DFT results

PET-OMat-S (machine-learned potential) predicts that tetragonal AgAu2Nb (No. 123) (remark: without LO-TO splitting) has a highest optical phonon frequency at Γ of 194 cm-1. DFT-r2SCAN gives monoclinic NiSi4Ti2Zr (No. 6) a DOS near E_F (about ±0.4 eV) of 0.544 states/eV per atom. rVV10 gives a two-dimensional crystal of monoclinic Se8SnV2Zr (No. 5) (2 ML) a cleavage energy E_cl of 0.39 J m⁻². vdW-DF3-opt1 predicts that a tetragonal Ga2NiV(110) slab (No. 123) (7.7 Å thick film) has a DOS near E_F (about ±0.2 eV) of 0.713 states/eV per atom.